DFT results

- AuLa$_{3}$N$_{3}$ (P4/mmm, tetragonal): HSE06 hybrid DFT volume 18.3 Å³ per atom
- Sn3Ge2 (Cm), +2.4% shear strain between [100] and [010]: HSE06 hybrid DFT calculated band gap 0.00 eV
- Hf3Zr3GeSi2 (P-62m): r²SCAN+SOC density of states within about 0.2 eV of the Fermi level 0.502 states/eV per atom
- BeHgZn2Se4 (#160), same cell size and shape as BeHgZn2S4: DFT (PBEsol) mean distance to the nearest neighbour 2.266 Å, mean distance from the Se site to its 4 nearest neighbours 2.335 Å
- AlMn$_{2}$V$_{3}$ (P4/mmm, tetragonal): PET-OMat-S (machine-learned potential) formation energy -0.22 eV per atom
- HgZn$_{2}$MgS$_{4}$ (I$\bar{4}$, tetragonal): evGW0@r²SCAN calculated smallest direct gap 2.988 eV
- Sn$_{2}$NiP$_{3}$ (Cm, monoclinic): OFR2 reflectance at 589 nm 44.38 %, refractive index at 589 nm 3.499, extinction coefficient at 589 nm 2.219, refractive index at 193 nm 1.205, extinction coefficient at 193 nm 2.271
- Bi$_{4}$In$_{2}$CuAu (P3m1, trigonal), (0001) in-plane biaxial strain of -0.5%: DFT (PBEsol) calculated band gap 0.00 eV
- Ga$_{3}$AlS$_{4}$I$_{4}$ (Cm, monoclinic): evGW@r²SCAN calculated band gap 3.49 eV
- AlBrI$_{2}$ (P$\bar{1}$, triclinic), under 2 GPa: r²SCAN+D3(BJ) volume 33.7 Å³ per atom
- Sn$_{2}$ZrS$_{6}$ (P$\bar{3}$1m, trigonal), ordered, space group P$\bar{3}$1m, 33% unlike pairs: HSE06+D3 density 4.097 g/cm³, mean distance to the nearest neighbour 2.559 Å, lattice constant a 6.333 Å, lattice constant c 12.16 Å
- NiAuBa$_{2}$Sb$_{2}$ (P$\bar{6}$m2, hexagonal): MACE-MPA-0 (machine-learned potential) bulk modulus 48 GPa
- wolframite-type indium tantalate, (010) in-plane biaxial strain of -1%: DFT (PBEsol) onset of strong absorption (10 per μm) 4.147 eV, reflectance at 589 nm 16.36 %, refractive index at 589 nm 2.359, extinction coefficient at 589 nm 0.000, refractive index at 193 nm 1.976, extinction coefficient at 193 nm 1.563
- HfW$_{2}$S$_{5}$Te (P3m1, trigonal): r²SCAN+D3(BJ) density 7.570 g/cm³, mean distance to the nearest neighbour 2.490 Å, lattice constant a 3.342 Å, lattice constant c 18.92 Å, mean distance from the Hf site to its 6 nearest neighbours 2.507 Å
- SnCoIrMn (F$\bar{4}$3m, cubic): MS0 density of states within about 0.2 eV of the Fermi level 0.311 states/eV per atom, mean Fermi velocity 5.604 10⁵ m/s, spin polarisation near the Fermi level 63.17 %, largest spin moment on one atom 3.584 μB
- SnGaLa (P6/mmm, hexagonal): DFT-LDA density of states within about 0.2 eV of the Fermi level 0.376 states/eV per atom
- SbFeO$_{3}$ (R3c, rhombohedral): GAM (remark: not the ground state; doubtful) largest spin moment on one atom 3.990 μB
- ZrLiCsF$_{6}$ (P312, trigonal), (0001) in-plane biaxial strain of +3%: GW (G₀W₀@r²SCAN) calculated smallest direct gap 10.77 eV
- In$_{2}$LiTe$_{3}$I (Cm, monoclinic): MGGAC calculated smallest direct gap 2.274 eV
- cobalt phosphosulfide (P2$_{1}$/c, monoclinic): DFT (PBEsol) formation energy -0.71 eV per atom
- zirconium diiodide (R3m, rhombohedral): HSE06+D3(BJ) (remark: doubtful: it includes the strain energy of another functional's geometry) formation energy -1.36 eV per atom; vs experiment: ZrI2 (phase not stated): formation enthalpy = -62 kcal/mol, or -0.896 eV/atom (298 K)
- Au$_{2}$TeBr$_{6}$ (R$\bar{3}$, rhombohedral): r²SCAN+D3(BJ) (remark: doubtful) hole mass (harmonic mean over directions) 1.361 m_e
- C$_{6}$H$_{14}$Cl$_{2}$N$_{2}$O$_{2}$Zn (P$\bar{1}$, triclinic), under 6 GPa: r²SCAN+D3(BJ) calculated band gap 4.34 eV
- Na2CuAsO4 (P1): r2SCAN meta-GGA electron effective mass 0.51 electron masses